Calculated properties

With RPBE//rev-vdW-DF2, we obtain for the reaction CHCHCCCH2CHC* + O* → CCHCH2CCCHC* + OH* on Ir(111) (remark: a much lower path may exist) an activation barrier from the separately adsorbed reactants of 1.72 eV.